{"compound": "Si–Si bond of the Si cluster SiH2F–SiH3 oxidized by aqueous H2O2 in the presence of F⁻", "system": "3 extra explicit H2O, preassociated etchant at 1 mol/L, multistep oxidation", "method": "B3LYP-D4/C-PCM", "remark": "this method missed its lab check", "ΔG(lower → upper point) at T = 25 °C using the barrier-determining pair from ωB97M-V [kJ/mol]": 34.6}
{"compound": "CH3C(CH3)NCHCH adsorbed on Al-terminated NiAl(100)", "method": "r²SCAN+rVV10//rev-vdW-DF2", "remark": "the same calculation in rev-vdW-DF2 missed its lab check", "formation energy w.r.t. CH4(g) + NH3(g) + H2(g) [eV]": 3.85}